Crystal & Case & Functional & Result \\
\hline
the intermediate in the aqueous oxidation of the Si-Ge bond of Si(OH)F2-GeH3 (a cluster model of SiGe) by HO2⁻ & 3 further explicit waters, etchant at 1 mol/L, multistep oxidation; at this point: adduct & ωB97M-V/SMD//B3LYP-D4 & WBI(Si–Ge_leaving) 0.82; IAO-derived charge of the silicon center 1.65 e; partial charge on the leaving germanium from intrinsic atomic orbital analysis 0.09 e \\
first intermediate in Si–Ge bond rupture by aqueous HF$_{2}$⁻ attack on a SiH$_{2}$(GeH$_{3}$)–GeH$_{3}$ cluster representing SiGe & 2 further explicit waters, etchant at 1 mol/L, associative path; at this point: adduct & ωB97M-V/SMD//B3LYP-D4 & WBI(Si–Ge_leaving) 0.76; IAO-derived charge of the silicon center 0.61 e; partial charge on the leaving germanium from intrinsic atomic orbital analysis 0.00 e; Wiberg bond index of the newly formed Si–F bond 0.31 \\